| Crystal | Space group | System | experiment | Theory | Remark | Calculated band gap [eV] |
|---|---|---|---|---|---|---|
| Co3Pt4Ni2 | No. 12 | - | - | HSE | - | 0.00 |
| B2NP(100) slab | No. 115 | 7.2 Å slab | - | HSE | - | 0.94 |
| MgAu3Zn4(010) slab | No. 12 | 7.3 Å slab | - | GGA-PBEsol | - | 0.00 |
| Ti6C3N2(110) slab | No. 12 | 13.0 Å slab | - | r²SCAN | - | 0.00 |
| La6Ag5Al | - | thin film exposing the (010) face, approximately 8 Å thick, {110} in cubic notation | - | HSE | - | 0.00 |
| CrIr4 | - | thin film exposing the (110) face, roughly 8 Å in thickness, a {210} face of the cubic parent, outermost iridium substituted with gold | - | HSE | - | 0.00 |
| IrRhAl4 | - | thin film exposing the (010) face, roughly 7 angstroms thick, using the ordered phase's crystallographic axes | - | HSE | - | 0.00 |
| LaYbH2O4 | No. 6 | - | - | PBE0 | 4f levels left out | 6.08 |
| HfZrO | P3m1 | (11-20) surface, 4.8 Å film | - | vdW-DF2 | - | 0.00 |
| Ba2SrFeO6 | I4/m | (100) surface, 5.9 Å film | - | HSEsol | - | 1.17 |
| ordered Mg0.5Zn0.5O(001) slab | No. 141 | 10.6 Å slab | Mg0.5Zn0.5O (alloy): band gap 4.5 eV (film, metastable solid solution) | HSEsol | - | 2.95 |
| VNi2Ge | - | thin film exposing the (010) face, roughly 8 angstroms thick, using the ordered phase's crystallographic axes | - | LDA (VWN) | - | 0.00 |
| Zn4Ga5Al2(001) slab | No. 12 | 12.1 Å slab | - | r²SCAN | - | 0.00 |
| Pt7Ni4(100) slab | No. 2 | 4.5 Å slab | - | BEEF-vdW | - | 0.00 |
| La2IrRhAu | No. 6 | - | - | LDA (VWN) | - | 0.00 |
| SrTlO2Br | No. 11 | - | - | HSE | - | 3.24 |